First-principles data

Ag4ZnMgSi2S8 in Amm2 / r2SCAN / onset of the high-absorption region (α ≥ 10/μm) 3.416 eV / power reflection coefficient at 589 nm 19.75 % / real part of the complex refractive index at 589 nm 2.596 / imaginary part of the refractive index at 589 nm 0.089 / real part of the complex refractive index at 193 nm 2.329 / imaginary part of the refractive index at 193 nm 1.397
SnGe2Si5 in I-42m / HSE06 / onset of the high-absorption region (α ≥ 10/μm) 2.700 eV / power reflection coefficient at 589 nm 35.22 % / real part of the complex refractive index at 589 nm 3.919 / imaginary part of the refractive index at 589 nm 0.030 / real part of the complex refractive index at 193 nm 1.211 / imaginary part of the refractive index at 193 nm 2.863
Al12RuFe3 in Amm2 / B1WC / onset of the high-absorption region (α ≥ 10/μm) 1.570 eV / power reflection coefficient at 589 nm 44.69 % / real part of the complex refractive index at 589 nm 4.664 / imaginary part of the refractive index at 589 nm 1.284 / real part of the complex refractive index at 193 nm 1.495 / imaginary part of the refractive index at 193 nm 2.913
B4C2SeS in I-4 / rMGGAC / onset of the high-absorption region (α ≥ 10/μm) 4.652 eV / power reflection coefficient at 589 nm 22.22 % / real part of the complex refractive index at 589 nm 2.784 / imaginary part of the refractive index at 589 nm 0.002 / real part of the complex refractive index at 193 nm 4.327 / imaginary part of the refractive index at 193 nm 1.347
Cu2SiSeTe2 in Cmc2_1 / PBEsol / onset of the high-absorption region (α ≥ 10/μm) 1.031 eV / power reflection coefficient at 589 nm 38.34 % / real part of the complex refractive index at 589 nm 3.709 / imaginary part of the refractive index at 589 nm 1.373 / real part of the complex refractive index at 193 nm 1.821 / imaginary part of the refractive index at 193 nm 2.330
GaIn2N3 in P31m / PBEsol / onset of the high-absorption region (α ≥ 10/μm) 1.962 eV / power reflection coefficient at 589 nm 22.85 % / real part of the complex refractive index at 589 nm 2.701 / imaginary part of the refractive index at 589 nm 0.553 / real part of the complex refractive index at 193 nm 2.167
Na3TeF in Pm-3m, S substituting for Te, 1 in 8 / PBEsol / onset of the high-absorption region (α ≥ 10/μm) 3.281 eV / power reflection coefficient at 589 nm 15.98 % / real part of the complex refractive index at 589 nm 2.332 / imaginary part of the refractive index at 589 nm 0.004
Zn8SeTe7 in Pmm2 / mBJ / onset of the high-absorption region (α ≥ 10/μm) 3.277 eV / power reflection coefficient at 589 nm 22.85 % / real part of the complex refractive index at 589 nm 2.831 / real part of the complex refractive index at 193 nm 1.888
LiRhSe2 in P-3m1, neutral Ar interstitial, 36-atom cell / SCAN / onset of the high-absorption region (α ≥ 10/μm) 1.201 eV / power reflection coefficient at 589 nm 42.47 % / imaginary part of the refractive index at 589 nm 1.851 / real part of the complex refractive index at 193 nm 2.114
ZrZnAg2Se4 in Fmm2 / PBEsol / onset of the high-absorption region (α ≥ 10/μm) 2.010 eV / power reflection coefficient at 589 nm 37.99 % / real part of the complex refractive index at 589 nm 4.076 / imaginary part of the refractive index at 589 nm 0.727 / real part of the complex refractive index at 193 nm 1.907 / imaginary part of the refractive index at 193 nm 1.486
MgSrBaH6 in P3m1 / r2SCAN+D3(BJ) / onset of the high-absorption region (α ≥ 10/μm) 4.079 eV / power reflection coefficient at 589 nm 13.85 % / real part of the complex refractive index at 589 nm 2.185 / imaginary part of the refractive index at 589 nm 0.000 / real part of the complex refractive index at 193 nm 1.926 / imaginary part of the refractive index at 193 nm 1.605
Ir4As4TeSe3 in R3 / r2SCAN / onset of the high-absorption region (α ≥ 10/μm) 2.115 eV / power reflection coefficient at 589 nm 46.02 % / real part of the complex refractive index at 589 nm 5.179 / imaginary part of the refractive index at 589 nm 0.445 / real part of the complex refractive index at 193 nm 1.785 / imaginary part of the refractive index at 193 nm 2.404
BaSrBi2Cu2S6 in Amm2 / PBEsol / onset of the high-absorption region (α ≥ 10/μm) 1.988 eV / power reflection coefficient at 589 nm 35.21 % / real part of the complex refractive index at 589 nm 3.831 / imaginary part of the refractive index at 589 nm 0.560 / real part of the complex refractive index at 193 nm 1.457 / imaginary part of the refractive index at 193 nm 2.006
Sr2Ga2TaNbO10 in P-1 / HSE06 / onset of the high-absorption region (α ≥ 10/μm) 5.613 eV / power reflection coefficient at 589 nm 9.954 % / real part of the complex refractive index at 589 nm 1.922 / imaginary part of the refractive index at 589 nm 0.000 / real part of the complex refractive index at 193 nm 2.254 / imaginary part of the refractive index at 193 nm 1.025
AlInCu2S4 in Fmm2 / HSE06 / onset of the high-absorption region (α ≥ 10/μm) 3.432 eV / power reflection coefficient at 589 nm 19.05 % / real part of the complex refractive index at 589 nm 2.542 / imaginary part of the refractive index at 589 nm 0.124 / real part of the complex refractive index at 193 nm 2.444 / imaginary part of the refractive index at 193 nm 1.619
NbTaO5 in P4/nmm / RS-DDH / onset of the high-absorption region (α ≥ 10/μm) 5.519 eV / power reflection coefficient at 589 nm 12.43 % / real part of the complex refractive index at 589 nm 2.089 / imaginary part of the refractive index at 589 nm 0.000 / real part of the complex refractive index at 193 nm 2.457 / imaginary part of the refractive index at 193 nm 1.392
Ca2CdAsSb in Cmc21 / PBEsol / onset of the high-absorption region (α ≥ 10/μm) 1.553 eV / power reflection coefficient at 589 nm 44.37 % / real part of the complex refractive index at 589 nm 4.672 / imaginary part of the refractive index at 589 nm 1.192 / real part of the complex refractive index at 193 nm 1.074 / imaginary part of the refractive index at 193 nm 1.871
Be2MgHg2Se3Te2 in Cm / HSE06 / onset of the high-absorption region (α ≥ 10/μm) 2.651 eV / power reflection coefficient at 589 nm 26.01 % / real part of the complex refractive index at 589 nm 3.063 / imaginary part of the refractive index at 589 nm 0.227 / real part of the complex refractive index at 193 nm 2.375 / imaginary part of the refractive index at 193 nm 2.158
rock-salt lead(II) selenide / r2SCAN / onset of the high-absorption region (α ≥ 10/μm) 1.688 eV / power reflection coefficient at 589 nm 49.77 % / real part of the complex refractive index at 589 nm 5.490 / imaginary part of the refractive index at 589 nm 1.264 / real part of the complex refractive index at 193 nm 0.816 / imaginary part of the refractive index at 193 nm 1.408; vs expt.: refractive index 4.74 (at 10420 nm)
Ir2As2TeSe in P2_1 / MS2 / onset of the high-absorption region (α ≥ 10/μm) 1.939 eV / power reflection coefficient at 589 nm 48.50 % / real part of the complex refractive index at 589 nm 5.444 / imaginary part of the refractive index at 589 nm 0.871 / real part of the complex refractive index at 193 nm 1.792 / imaginary part of the refractive index at 193 nm 2.680
RhCoAs2P2 in Pc / HSE06 / onset of the high-absorption region (α ≥ 10/μm) 1.536 eV / power reflection coefficient at 589 nm 44.20 % / real part of the complex refractive index at 589 nm 4.718 / real part of the complex refractive index at 193 nm 1.847 / imaginary part of the refractive index at 193 nm 2.572
Sn2SeS in Pm / r2SCAN+rVV10 / onset of the high-absorption region (α ≥ 10/μm) 1.429 eV / power reflection coefficient at 589 nm 52.77 % / real part of the complex refractive index at 589 nm 5.085 / imaginary part of the refractive index at 589 nm 2.458 / real part of the complex refractive index at 193 nm 1.165 / imaginary part of the refractive index at 193 nm 2.018
Ag3PSe4 in I-42m / r2SCAN / onset of the high-absorption region (α ≥ 10/μm) 1.641 eV / power reflection coefficient at 589 nm 25.37 % / real part of the complex refractive index at 589 nm 2.738 / imaginary part of the refractive index at 589 nm 0.837 / real part of the complex refractive index at 193 nm 1.954 / imaginary part of the refractive index at 193 nm 1.500
Fe2SiGe7As3P5 in P1 / r2SCAN / onset of the high-absorption region (α ≥ 10/μm) 1.790 eV / power reflection coefficient at 589 nm 47.48 % / real part of the complex refractive index at 589 nm 5.243 / imaginary part of the refractive index at 589 nm 0.976 / real part of the complex refractive index at 193 nm 1.436 / imaginary part of the refractive index at 193 nm 3.012
CsKS in Pnma / HSE06 / onset of the high-absorption region (α ≥ 10/μm) 4.303 eV / power reflection coefficient at 589 nm 10.54 % / real part of the complex refractive index at 589 nm 1.961 / imaginary part of the refractive index at 589 nm 0.000 / real part of the complex refractive index at 193 nm 1.607 / imaginary part of the refractive index at 193 nm 1.076
BaGa2B2O7 in R32 / HSE06 / onset of the high-absorption region (α ≥ 10/μm) 7.299 eV / power reflection coefficient at 589 nm 4.914 % / real part of the complex refractive index at 589 nm 1.570 / imaginary part of the refractive index at 589 nm 0.000 / real part of the complex refractive index at 193 nm 1.776 / imaginary part of the refractive index at 193 nm 0.069
Au2KAsSe4 in I222 / PBE0 / onset of the high-absorption region (α ≥ 10/μm) 2.809 eV / power reflection coefficient at 589 nm 21.48 % / real part of the complex refractive index at 589 nm 2.728 / imaginary part of the refractive index at 589 nm 0.016 / real part of the complex refractive index at 193 nm 1.891 / imaginary part of the refractive index at 193 nm 1.409
CdGeAsP in I212121 / PBEsol / onset of the high-absorption region (α ≥ 10/μm) 1.451 eV / power reflection coefficient at 589 nm 42.03 % / real part of the complex refractive index at 589 nm 3.762 / imaginary part of the refractive index at 589 nm 1.812 / real part of the complex refractive index at 193 nm 1.223 / imaginary part of the refractive index at 193 nm 2.447
elemental tin (Sn) in P4_32_12 / SCAN0 (remark: doubtful) / onset of the high-absorption region (α ≥ 10/μm) 1.343 eV / power reflection coefficient at 589 nm 59.69 % / real part of the complex refractive index at 589 nm 6.435 / imaginary part of the refractive index at 589 nm 2.928 / real part of the complex refractive index at 193 nm 0.765 / imaginary part of the refractive index at 193 nm 2.512; vs expt.: Sn (I41/amd): refractive index 1.48 (at 589 nm, reflected light polarization)
Sr2MgH6 in P-3m1 / TASK / onset of the high-absorption region (α ≥ 10/μm) 5.160 eV / power reflection coefficient at 589 nm 9.482 % / real part of the complex refractive index at 589 nm 1.890 / imaginary part of the refractive index at 589 nm 0.000 / real part of the complex refractive index at 193 nm 2.419 / imaginary part of the refractive index at 193 nm 1.043
Mo2CuYO8 in P-1 / PBEsol (remark: doubtful: the cell's symmetry or starting geometry may have kept it from a lower structure) / onset of the high-absorption region (α ≥ 10/μm) 1.597 eV / power reflection coefficient at 589 nm 27.58 % / real part of the complex refractive index at 589 nm 2.552 / imaginary part of the refractive index at 589 nm 1.216
Bi2La2O4IBr3 in I4mm / r2SCAN+D3(BJ) / onset of the high-absorption region (α ≥ 10/μm) 3.913 eV / power reflection coefficient at 589 nm 17.77 % / real part of the complex refractive index at 589 nm 2.458 / imaginary part of the refractive index at 589 nm 0.000 / real part of the complex refractive index at 193 nm 1.859 / imaginary part of the refractive index at 193 nm 1.767